Compound; Space group; Functional; Enthalpy of formation [eV/atom]
VPd₅; Cmmm, #65; r2SCAN meta-GGA; -0.23
InGaAlSb3; P3m1; PET-MAD-S 1.6 (machine-learned potential); -0.23